r2SCAN predicts that Ba$_{3}$ZnTiWO$_{9}$ (space group P6$_{3}$mc) (evaluated at temperature T = 600 K) has a cubic-to-harmonic force ratio in percent at classical thermal displacements of 22, a percentage of the inverse lifetime of heat-carrying phonons due to four-phonon collisions of 15 and a Wigner coherence term as a percentage of total κ$_{L}$ of 44.
r2SCAN gives Sr$_{2}$Bi$_{2}$O$_{2}$Se$_{3}$ (space group C2/m) (evaluated at temperature T = 600 K) a cubic-to-harmonic force ratio in percent at classical thermal displacements of 28, a percentage of the inverse lifetime of heat-carrying phonons due to four-phonon collisions of 22 and a Wigner coherence term as a percentage of total κ$_{L}$ of 29.
r²SCAN+U gives pyrochlore Lu$_{2}$Mn$_{2}$O$_{7}$ (evaluated at temperature T = 600 K) a cubic-to-harmonic force ratio in percent at classical thermal displacements of 18, a percentage of the inverse lifetime of heat-carrying phonons due to four-phonon collisions of 25 and a Wigner coherence term as a percentage of total κ$_{L}$ of 32.
r2SCAN gives LaP5 (space group P21/m) (at 600 K) a cubic-to-harmonic force ratio in percent at classical thermal displacements of 24, a percentage of the inverse lifetime of heat-carrying phonons due to four-phonon collisions of 16 and a Wigner coherence term as a percentage of total κ$_{L}$ of 20.
r2SCAN predicts that calcium scandate (space group Fd-3m) (evaluated at temperature T = 300 K) has a cubic-to-harmonic force ratio in percent at classical thermal displacements of 15, a percentage of the inverse lifetime of heat-carrying phonons due to four-phonon collisions of 3 and a Wigner coherence term as a percentage of total κ$_{L}$ of 6.
r2SCAN predicts that PrY$_{3}$S$_{6}$ (space group P2$_{1}$/m) (evaluated at temperature T = 600 K) has a cubic-to-harmonic force ratio in percent at classical thermal displacements of 24, a percentage of the inverse lifetime of heat-carrying phonons due to four-phonon collisions of 8 and a Wigner coherence term as a percentage of total κ$_{L}$ of 17.
r2SCAN predicts that BaVN$_{2}$ (space group Cmce) (evaluated at temperature T = 300 K) has a cubic-to-harmonic force ratio in percent at classical thermal displacements of 15, a percentage of the inverse lifetime of heat-carrying phonons due to four-phonon collisions of 8 and a Wigner coherence term as a percentage of total κ$_{L}$ of 7.
r2SCAN gives CaScIrO$_{6}$ (space group P-31c) (evaluated at temperature T = 600 K) a cubic-to-harmonic force ratio in percent at classical thermal displacements of 23, a percentage of the inverse lifetime of heat-carrying phonons due to four-phonon collisions of 10 and a Wigner coherence term as a percentage of total κ$_{L}$ of 17.